Computed values

N12 gives Sc2Au3In2 (space group R-3m) (on the lattice of Sc2Rh3In2) a calculated energy gap of 0.0 eV.
M06-SX predicts that HgScAu2Si2 (space group P-6m2) (+1.5% biaxial strain in the (0001) plane) has a calculated energy gap of 0.0 eV.
HISS gives Cd3Al3Sb3S2O (space group Cm) a calculated energy gap of 0.3 eV.
DFT-HSE06 gives ScZrNi2 (space group P4/mmm) a calculated energy gap of 0.0 eV.
DFT-HSE06 gives CaYAsS (space group R3m) a calculated energy gap of 1.0 eV.
TASK predicts that CsMgAgS2 (space group Cmme) (+3% biaxial strain parallel to (010), zero out-of-plane strain) has a calculated energy gap of 4.0 eV.
r2SCAN+SOC gives Pt5Au (space group P4/mmm) ((001)-plane biaxial strain: -1.2%) a calculated energy gap of 0.0 eV.
DFT-PBEsol predicts that K2TeO4 (space group I4/mmm) has a calculated energy gap of 1.3 eV.